Computed values

Calculations on the (130) face of CrB-type VB (#63) with r2SCAN yield a work function of 4.69 eV.